A surface Al atom (bonded to 3 O and F, and to Cl of the adsorbate; 3.0 Å below the adsorbate-free surface's top heavy atom) beside reacted HfCl4 (split into Cl3Hf (on F and O) and Cl (on Al)) on a-Al₂O₃ (7.2 F/nm²) (0.90 nm⁻² coverage) was studied in r2SCAN ΔSCF on r2SCAN+rVV10 geometries (remark: its lab check passed, but had no case like this; one small patch, and a learned potential made the glass; the surface is metastable, as it has a lower form; its calibration, in a metal, may not carry over; other products may be lower), where its core-level Al 2p3/2 binding energy (from the vacuum level of the adsorbate-free surface, calibrated to one measured line) equals 81.05 eV.
Within r2SCAN ΔSCF on r2SCAN+rVV10 geometries, a surface Al atom (bonded to 6 Ru and 3 Al, and to In of the adsorbate; 0.2 Å below the adsorbate-free surface's top heavy atom) beside intact adsorbed InMe3 on pristine RuAl (110) facet (1.00 nm⁻² coverage) (remark: its lab check passed, but had no case like this; its calibration, in a metal, may not carry over; at best metastable, as a reacted form is lower) is found to have a core-level Al 2p3/2 binding energy (from the Fermi level, calibrated to one measured line) of 71.54 eV.
Within r2SCAN ΔSCF on r2SCAN+rVV10 geometries, a surface Al atom (bonded to 3 N, and to Cl of the adsorbate; level with the adsorbate-free surface's top heavy atom; Al-N 1.84 to 1.94 Å, Al-adsorbate Cl 2.24 Å; one of 2 alike) beside intact adsorbed TiCl4 on bare AlN(10-10) (coverage 1.08 per nm²) (remark: its lab check passed, but had no case like this; partly dissociated, with a bond stretched by over 18%; its calibration, in a metal, may not carry over) is found to have a core-level Al 2p3/2 binding energy (from the vacuum level of the adsorbate-free surface, calibrated to one measured line) of 78.76 eV.